First-principles data

Within r2SCAN, interstitial He in C₂GaTi₃ [P6₃/mmc] is found to have an interstitial helium binding energy of -1.89 eV, a volume change on inserting one He atom of 4.9 Å3 and a M_tot(host cell + one He atom) − M_tot(host cell) of 0.00 Bohr magnetons.
Within HSE06, AlH₆La [R3̄m] is found to have a calculated direct gap E_g^dir of 4.04 eV.
Within HSE06, O₄PPr [P2₁/c] (remark: 4f levels left out) is found to have a calculated band-gap energy of 7.4 eV.
Within HSE (33% exact exchange) defect energies in mass action, Zn-doped GaSb (10^18.87 cm⁻³) grown at 400 °C with an anion share of 0.6 is found to have a log10 of the free hole concentration p in cm⁻³ of 18.87, a log₁₀ of the solubility C_sol in cm⁻³ of 20.28 and a dopant supersaturation of -0.511 eV.
Within r²SCAN+rVV10, Cs₂In₃Pd₄ [P3̄m1] is found to have a volume per atom of 30 Å3/atom.
Within r2SCAN, Sc2MgZrSb4 [I4/mmm] is found to have an E_form of -0.8 eV atom⁻¹.
The (100) surface plane of zinc blende SeZn [F4̄3m] was studied in r²SCAN+rVV10, where its surface energy per unit area equals 0.7 J/m². In experiments on SeZn (F-43m), the surface energy is 0.6 J/m² ((110) face, fracture energy, fracture experiments).
Within r²SCAN+rVV10, Ta5Si3As [P-1] is found to have a volume per atom of 16 Å3/atom.